crystal & case & functional & remark & Arrhenius activation energy E$_a$,des for desorption of the intact molecule, T = 250 °C [eV] & log10 of the molecular desorption rate constant in s⁻¹ at 150 °C & log10 of the molecular desorption rate constant in s⁻¹ at 250 °C & log10 of the molecular desorption rate constant in s⁻¹ at 350 °C & log10 of the molecular desorption rate constant in s⁻¹ at 450 °C \\
\hline
product state of Ru(chd)(CO)$_3$ → Ru(chd)(CO)$_2$* + CO on amorphous HfO$_2$ with 6.7 OH per nm² & H2 adsorbed, surface cell area 1.19 nm² & transition-state theory on HSE06-D3(BJ)//r²SCAN+rVV10 & not checked against measurements; one patch of a glass that a learned potential made & 0.03 & 12.7 & 12.8 & 12.8 & 12.8 \\